Calculated properties

Crystal; Space group; Case; Method; Remark; Result
transition state of the gas-phase protolysis Ti(CH3)2Cp2 + HI → Ti(CH3)Cp2I + CH4; -; singlet path, step 1 of 2; ωB97X-D3(BJ); -; "magnitude of the imaginary frequency 813 cm-1; total Hirshfeld charge on the first reactant's atoms 0.18 e"
In-Ga-O in the amorphous phase (In:Ga at. ratio 3:1); -; O atom (bonded to 3 In at 2.04 to 2.21 Å), defect-free, quenched sample 5; r2SCAN; "such values missed their lab check; a learned potential made the glass; the sign means little, as η is near 1"; "quadrupole coupling C_Q of ¹⁷O -4.34 MHz; field-gradient asymmetry η 0.90"
SiO2 etching in water (cluster Si(OSiH3)(OH)F-OSiH3, Si-O bond broken by 2 HF); -; 3 further explicit waters, etchant at 1 mol/L, its parts already together, associative path; ωB97M-V/C-PCM//B3LYP-D4; this method missed its lab check; "Gibbs energy barrier at 25 °C (largest rise from the reactants or any minimum reached first) 61.4 kJ/mol; log10 of the Eyring rate per bond in s⁻¹ (25 °C, 1 mol/L of preassociated etchant) 2.0"
AlGaSb2; P-4m2; Sn replacing Sb (Sn_Sb), an ordered alloy, in the growth that favours it most, with chemical potentials relative to the elements of 0 eV for Sn and -0.41 eV for Sb; r2SCAN+rVV10 with HSE06 band edges; not checked against measurements; "formation energy with Fermi level at valence band top (charge 0) 0.97 eV; formation energy with Fermi level at valence band top (charge -1) 1.00 eV; formation energy with Fermi level in mid gap 0.46 eV"
WSe2; -; recoiling W atom, 2H polytype, bonded to 6 Se, 150-atom cell at 0 K, at r2SCAN+rVV10's lattice, kicked about 3° off the line of one of its bonds, towards that neighbour, 3° from pointing at a bonded neighbour, 131° from the c axis, on a line that passes 0.1 Å from the Se atom 2.5 Å ahead, one trajectory after a recoil of 17.2 eV; PBEsol on r2SCAN geometries; not checked against measurements; energy stored in the relaxed damage 6.16 eV
Sb_Se defect in a free-standing GaSe monolayer; -; -; r2SCAN+rVV10; not checked against measurements; formation energy when neutral (from solid Sb and solid Se) 2.38 eV
clean β-Ga2O3(010) surface; -; "C atom (bonded to 3 H and N; 2.6 Å above the adsorbate-free surface's top heavy atom; one of 5 alike) of intact adsorbed HfCp(NMe2)3, coverage 0.73 per nm²"; HSE06 ΔSCF on r2SCAN+rVV10 geometries; "not checked against measurements; the surface is metastable, as it has a lower form; partly dissociated, with a bond stretched by over 18%; a bond of the surface opens"; core-level C 1s binding-energy shift (relative to C bonded to 3 H and N in gaseous HfCp(NMe2)3) 0.64 eV
Si dangling bond bonded to two Si atoms and one Ge atom near the SiO2/strained Si0.5Ge0.5(001) interface, Si0.5Ge0.5 at the in-plane lattice constant of Si; -; 0.8 Å into the Si0.5Ge0.5 from interface 2, total charge 0, reaction: Si-H + NH3 → Si-NH2 + H2; r2SCAN; "one path at one site in one model; may include a change elsewhere in the stack; not checked against measurements"; "forward barrier 1.04 eV; reverse barrier 1.08 eV; reaction energy (final less initial state) -0.04 eV"
a-InGaZnO4; -; reaction Zn-O + HCl → Zn-Cl + H-O of one molecule with one Zn-O bond, lowest found in a search over such bonds; r2SCAN+rVV10; "this method missed its lab check on reaction energies; a learned potential made the glass; the search is unsure in glasses with a metal; the attacked bond doesn't fully break"; reaction energy (from the free gas and the empty glass, negative if favourable) -1.14 eV
bare wurtzite ZnO(10-10); -; reaction SiH2Cl2 → SiH2Cl* + Cl* (dissociative adsorption), 1.34 nm² cell; HSE06-D3(BJ)//r2SCAN+rVV10; "not checked against measurements; the path is probably at a poor site"; reaction energy (from the separated reactants to the product) -2.58 eV
Mo diffusion along the Σ3 (111)[1-10] symmetric tilt grain boundary in fcc Rh; -; -; r2SCAN; this method missed its lab check; "migration barrier of the pair of substitutional Mo and a vacancy on Rh sites (along [1-10]) 1.99 eV; migration barrier of the pair of substitutional Mo and a vacancy on Rh sites (along [11-2]) 1.99 eV"
clean InAs(110); -; "etch step *AsH + HF(g) → F (on 1 In) + *AsH-H (HF splitting its H-F bond; once the site has reacted with 1 HF), 1.57 nm² cell"; HSE06-D3(BJ)//r2SCAN+rVV10; its k-points omit Γ, so the gap may be too wide; "calculated gap of the thin slab with its surface states (before the step) 2.04 eV; highest occupied level of the slab (before the step, relative to vacuum) -5.81 eV; lowest unoccupied level of the slab (before the step, relative to vacuum) -3.77 eV"
interstitial H in amorphous In-Ga-Zn oxide (In:Ga:Zn = 1:3:6); -; 154-atom sample no. 8; HSE06 + transition-state theory with r2SCAN prefactors; "a learned potential made the glass; the activation energy is too high, to judge by measurements"; log10 of the diffusivity's Arrhenius prefactor in cm²/s (charge +1, 100 to 400 °C) -0.9
hydroxylated monoclinic ZrO2(-111), with 4.5 bridging OH per nm²; -; "surface Zr atom (bonded to 6 O, and to O of the adsorbate; 1.3 Å below the adsorbate-free surface's top heavy atom) beside the adsorbed product of the step O-Hf(NMe2)3* + H2O → O-Hf(NMe2)2(OH)* + HNMe2 (earlier: Hf(NMe2)4 binds at O-H and loses NMe2 as HNMe2), coverage 0.75 per nm²"; PBEsol ΔSCF on r2SCAN+rVV10 geometries; "its lab check passed, but had no case like this; its calibration, in a metal, may not carry over; the product may have lower forms; less sure, as electrons probably drifted into a level that the hole pulls down; less sure for a transition metal in a compound"; core-level Zr 3d5/2 binding energy (from the vacuum level of the adsorbate-free surface, calibrated to one measured line) 186.06 eV
a-GeO2; -; one H2 molecule, at one cell's bottleneck, in a ring of 7 Ge and 7 O atoms, centred 2.31 Å from the nearest atom of the undisturbed glass, closest contact H to O 2.49 Å; r2SCAN+rVV10; "not checked against measurements; a learned potential made the glass; one of the path's saddles is unconfirmed, so the barrier may be too low"; "barrier to permeation (highest point of the easiest path through the glass, relative to the free gas) 0.13 eV; barrier to diffusion (highest point of the easiest path through the glass, relative to the lowest site) 0.24 eV; zero-point correction to the barrier to permeation 0.09 eV"
In-Ga-O in the amorphous phase (In:Ga at. ratio 1:2); -; "O atom (bonded to 3 In; 3.66 Å from the defect) at an O vacancy holding one H (charge +1; as H on metal; the missing O was bonded to 1 In and 3 Ga; nearest metals Ga at 1.9 Å, Ga at 1.9 Å, Ga at 2.2 Å, In at 2.3 Å and Ga at 3.4 Å)"; HSE06 on r2SCAN geometries; "such values missed their lab check; a learned potential made the glass"; quadrupole coupling C_Q of ¹⁷O 4.65 MHz